First-principles data

Compound & Space group & Case & Method & Remark & Result \\
\hline
amorphous In-Ga oxide (In:Ga = 3:1) & - & O atom (bonded to 4 In at 2.10 to 2.45 Å), defect-free, quenched sample 4 & r2SCAN with semicore states & such values missed their lab check; a learned potential made the glass & ¹⁷O QCC (C_Q) 4.55 MHz \\
amorphous InGaZnO4 (cooled at 270 K/ps) & - & O atom (bonded to 3 In and 1 Ga at 1.82 to 2.56 Å), defect-free, quenched sample 3 & r2SCAN with semicore states & such values missed their lab check; a learned potential made the glass & ¹⁷O QCC (C_Q) -4.65 MHz \\
copper (Cu) & Fm-3m & Li solute atom at an Cu lattice site, coherent TB on (111), & r2SCAN & this method missed its lab check & Δγ per 1% of sites (dilute random solution estimate) -0.2 mJ/m² \\
gaseous TeS⁻ & - & doublet, anion of: tellurium monosulfide & ωB97X-D3(BJ) & - & Hirshfeld charge on Te -0.46 e; Hirshfeld charge on S -0.54 e; Hirshfeld atomic spin population of tellurium 0.58; Hirshfeld atomic spin population of sulfur 0.42 \\
4H-silicon carbide & P63mc & vacancy–Cl defect pair (V_C–Cl_C), 4H polytype, charge +2, spin 1/2, on the quasi-cubic site of C and the quasi-cubic site of C, about C1 symmetry, nucleus: Si with 4 C at 1.88 to 1.89 Å, 6.25 Å from the atom with the most spin & r2SCAN on HSE06 geometries & - & N↑ − N↓ in the atom's Voronoi cell 0.014 electrons \\
wurtzite ZnO with Cd on 25% of the cation sites & - & (0001) film at +3% biaxial strain, one quasi-random Zn36Cd12O48 cell & r2SCAN+rVV10 & - & average QTAIM atomic charge of Zn 1.29 e; average QTAIM atomic charge of Cd 1.22 e; average QTAIM atomic charge of O -1.27 e \\
the gas-phase ion-pair formation e⁻ + Ph → C6H4⁺ (SMILES c1ccccc#1) + H⁻ + e⁻ & - & parent molecule: phenyl radical & CCSD(T)//ωB97X-D3(BJ) & not checked against measurements & 0 K thermochemical threshold energy 12.27 eV \\
C interstitial at the asymmetric 22° (10 -9 -1 7)/(5 -11 6 7) grain boundary in hcp Ru & - & site ranked 1 of 101 by stability with a machine-learned interatomic potential (1 = most stable), 0.84 solute atoms/nm² & r2SCAN & the solute changed the boundary's structure; may depend on the cell's size & smallest distance between an carbon atom and any ruthenium atom 2.02 Å; Bader charge of the C solute -0.76 e; Voronoi polyhedron volume of the C impurity 10.1 Å³ \\
hydrogen interstitial (H_i) in amorphous Ga-Zn oxide with Ga:Zn = 5:1 & - & -1 charge, hydroxyl H on an O linked to Ga at 2.02, 2.04 Å, next O at 2.47 Å from H & r2SCAN & a learned potential made the glass; this method's wavenumbers just missed their lab check & harmonic ν(O-H) 3724 cm⁻¹; O–H bond distance 0.967 Å; H Bader charge 0.56 e \\
gaseous TaOI & - & name: iodooxotantalum & ωB97X-D3(BJ) & a ground state's spin is unsure & internuclear separation R(Ta–O) 1.699 Å; internuclear separation R(Ta–I) 2.630 Å; θ_I-Ta-O 117 deg \\
clean TiN(100) & - & surface Ti atom (bonded to 5 N, and to N of the adsorbate; 0.1 Å below the adsorbate-free surface's top heavy atom) beside intact adsorbed N2, adsorption density 0.86 nm⁻² & r2SCAN on r2SCAN+rVV10 geometries & - & Bader charge on Ti in the ground state 1.82 e; Bader charge of Ti with the core hole (hole charge included) 1.45 e \\
L11 silver antimony telluride & - & - & r2SCAN & without dispersion, so weakly bound layers or chains may lie too far apart; the lattice has imaginary phonons at 295 K in one or more functionals & lattice parameter a (hexagonal setting) 4.337 Å; lattice parameter c (hexagonal setting) 20.898 Å \\
Ru2Al3 & I4/mmm & F trapped at a vacancy of Al, the lowest of the inequivalent Al sites, F next to 4 Al and 1 Ru, including the vacancy's formation, F taken from HF with release of H2, removed Al referred to the pure element & RPBE on rescaled r2SCAN geometries & not checked against measurements & E_sol (no ZPE) 4.05 eV; heat of solution with the ZPE correction calculated in r2SCAN 3.98 eV \\
silicon dioxide (SiO2) & P3121 & α-quartz type, under purely uniaxial tensile stress along [10-10] & RPBE & not checked against measurements; another distortion may set in much earlier; the crystal gives way abruptly & critical engineering strain ε_c at peak tensile stress 37.5 % \\
gas-phase dissociative ionization e⁻ + TiCl2(OEt) → TiCl(OEt)⁺ + Cl + 2 e⁻ & - & - & PBE0-D3(BJ)//ωB97X-D3(BJ) & not checked against measurements & 0 K thermochemical threshold energy 11.74 eV \\
gaseous ZrCl3(acac) & - & name: (acetylacetonato)trichlorozirconium & ωB97M-V//ωB97X-D3(BJ) & - & energy of the relaxed cation relative to the cation at the neutral geometry -0.56 eV; anion relaxation energy (E_relaxed − E_neutral geometry) -0.49 eV \\
bare Ir(111) surface & - & C atom (bonded to 2 H and 2 C; one of 2 alike) of intact adsorbed (1,3-cyclohexadiene)(methylcyclopentadienyl)iridium, adsorption density 0.98 nm⁻² & RPBE ΔSCF on r2SCAN+rVV10 geometries & its lab check passed, but had no case like this; partly dissociated, with a bond stretched by over 18%; the hole is probably overscreened in this small cell; a charge-transfer final state, so the main line may lie higher & C 1s core-level binding energy (CLBE, Fermi-level reference, aligned to one measured peak) 285.45 eV \\
Al(N(CH3)2)2Br adsorbed on Al-terminated Al3Ta(110) & - & - & detailed balance with unit sticking on rev-vdW-DF2 & this method missed its lab check on binding energies & lg(k_des/s⁻¹) at T = 200 °C -12.8; lg(k_des/s⁻¹) at T = 300 °C -7.1; lg(k_des/s⁻¹) at T = 400 °C -3.1 \\
an extra Pb atom in porous organosilicate glass (SiCOH) with two methyl groups to three Si & - & charge +2, Fermi level at mid-gap, mean over cells' lowest sites & r2SCAN & not checked against measurements; the glass is a bond-switching model & formation energy with μ_Pb = E(bulk Pb) 3.55 eV; solution energy relative to a free lead atom 0.74 eV \\
body-centered cubic niobium metal & - & - & HSE06 & not checked against measurements & Sharvin conductance per unit area through the (001) plane 1.90 ×10¹⁵ S/m²; Sharvin conductance per unit area through the (110) plane 1.83 ×10¹⁵ S/m²; Sharvin conductance per unit area through the (111) plane 1.84 ×10¹⁵ S/m²; mean ballistic G/A, averaged over all planes 1.86 ×10¹⁵ S/m² \\
aqueous conversion of [Cu(H3SiO4)(H2O)] (linear, singlet, ligand bound by 1 O, protonated at O ×3) to [Cu(H3SiO4)(H2O)2] (T-shaped, singlet, ligand bound by 1 OH, protonated at O ×2 and coordinated O) & - & balanced by liquid water; ligand, in any protonation state: silicate & ωB97M-V/SMD//B3LYP-D4 with no outer waters & not checked against measurements & change in standard Gibbs free energy at 25 °C 36.5 kJ mol⁻¹ \\
reaction AlH2(g) → AlH(g) + H(g) & - & - & r2SCAN-D4//ωB97X-D3(BJ) & not checked against measurements & BDE(0 K) 2.31 eV \\
gaseous Al(CH3)3 & - & 10 Pa in 100 Pa of N2 & r2SCAN-D4//PBE0-D3(BJ) & not checked against measurements & log10 of the equilibrium monomer fraction at 100 °C, per formula unit 0.0; log10 of the equilibrium monomer fraction at 200 °C, per formula unit 0.0; log10 of the equilibrium monomer fraction at 300 °C, per formula unit 0.0; log10 of the equilibrium monomer fraction at 400 °C, per formula unit 0.0 \\
hydrogenated amorphous carbon (a-C:H, 36 at.% H, C96H54 cell) & - & one He atom, diffusion bottleneck in a single cell, its center 1.68 Å from the closest atom of the guest-free glass, closest contact d(He–H) = 1.77 Å & PBE0-D3(BJ) on r2SCAN+rVV10 geometries & not checked against measurements; the glass is a bond-switching model & activation energy for permeation, from the gas phase to the top of the easiest path through the glass 0.41 eV; diffusion energy barrier ΔE_diff (top of the easiest pathway through the glass, with the lowest-energy site as zero) 0.43 eV \\